{"compound": "m-ZrO2", "method": "r2SCAN meta-GGA", "remark": "doubtful: it includes the strain energy of another functional's geometry", "energy difference ΔE with respect to the fluorite structure [meV per atom]": -55.30}